DFT results

With r²SCAN+rVV10, we obtain for the reaction O-H* + O-TiCl3* → (O)2TiCl2* + HCl (later ligand exchange; following O-H* + TiCl4 → O-TiCl3* + HCl; the grafted Ti is bonded to one O and one OH of the surface) on amorphous InGaZnO4 with 6.9 OH per nm² (1.16 nm² cell) (remark: one patch of a glass that a learned potential made; so low a frequency is only rough) a lower bound on the imaginary frequency of the transition state of 67 cm⁻¹.

With r²SCAN+rVV10, we obtain for the etch step (*O)3Si(OH) + H2O(g) + H2O(g) → (*O)2Si(OH)2 + *OH + H2O(g) (H2O breaking the Si-O back bond, with a second H2O as the proton's relay) on amorphous SiO2 with 1.4 free OH per nm² (at the Si that starts bonded to O at 1.62, O at 1.64, O at 1.64 and O at 1.66 Å, whose 1.66 Å bond breaks, 1.45 nm² cell) (remark: one patch of a glass that a learned potential made; one site of one small amorphous model; the surface is metastable, as it has a lower form; so low a frequency is only rough) a lower bound on the imaginary frequency of the transition state of 149 cm⁻¹.

Calculations on the etch step *GaCl2 + Cl2(g) → *GaCl2-Cl + Cl (on 1 N), where Cl is shared with Ga (Cl2 splitting its Cl-Cl bond; once the site has reacted with 2 Cl2) on bare GaN(10-10) (0.99 nm² cell) with r²SCAN+rVV10 (remark: the reference surface relaxed to a lower form; the saddle covers only a later part of the step; the site starts with other ligands than the equation's; so low a frequency is only rough) yield a lower bound on the imaginary frequency of the transition state of 38 cm⁻¹.

Calculations on the reaction ZrCl4 → ZrCl3* + Cl* (dissociative adsorption) on bare (101) surface of anatase TiO₂ (1.16 nm² cell) with r²SCAN+rVV10 (remark: so low a frequency is only rough) yield a lower bound on the imaginary frequency of the transition state of 92 cm⁻¹.

Calculations on the reaction SiMe3(NHSiMe3) → SiMe3* + NHSiMe3* (dissociative adsorption) on bare silicon (100) surface with p(2×2) buckled dimers (1.18 nm² cell) with r²SCAN+rVV10 (remark: so low a frequency is only rough) yield a lower bound on the imaginary frequency of the transition state of 114 cm⁻¹.

Calculations on the etch step *AlCl + HCl(g) → *AlCl-Cl + H (on 1 N), where Cl is shared with Al (HCl splitting its H-Cl bond; once the site has reacted with 1 HCl) on uncovered AlN (101̄0) crystal face (0.93 nm² cell) with r²SCAN+rVV10 (remark: the molecule first splits at other atoms; the saddle covers only a later part of the step; so low a frequency is only rough) yield a lower bound on the imaginary frequency of the transition state of 47 cm⁻¹.

With r²SCAN+rVV10, we obtain for the reaction O-AlH2(NMe3)* + H2O → O-AlH(OH)(NMe3)* + H2 (co-reactant's ligand exchange; following O-H* + AlH3(NMe3) → O-AlH2(NMe3)* + H2; the grafted Al is bonded to one O and one OH of the surface) on hydroxylated α-Al₂O₃(0001) surface bearing 15.3 bridging OH per nm² (1.37 nm² cell) (remark: so low a frequency is only rough) a lower bound on the imaginary frequency of the transition state of 179 cm⁻¹.

With r²SCAN+rVV10, we obtain for the etch step (*Ge)2Ge(OH)2 + H2O(g) + H2O(g) → (*Ge)Ge(OH)3 + *GeH + H2O(g) (H2O breaking the Ge-Ge back bond, with a second H2O as the proton's relay; once the site has reacted with 1 H2O) on Ge(100)-(2×1), with one H on each dimer atom (1.28 nm² cell) a lower bound on the imaginary frequency of the transition state of 886 cm⁻¹.